Task: estimate the PBEsol result for ordered Zr₀.₅Hf₀.₅Si in P2₁/m.
Answer: density of states within about 0.2 eV of the Fermi level 0.239 states/eV per atom

Q: What does vdW-DF give for AgCuAl₂ in R3m?
A: The density of states within about 0.2 eV of the Fermi level is 0.290 states/eV per atom.